Task: estimate the r2SCAN+rVV10 shifted to the HSE06 gap result for CsNaAg2I4 in I222.
Answer: refractive index in the long-wavelength limit 1.95, high-frequency dielectric constant 3.79, n at 589 nm 2.02, birefringence in the long-wavelength limit 0.125, optical anisotropy Δn (589 nm) 0.140 and Abbe number (ν$_d$) 17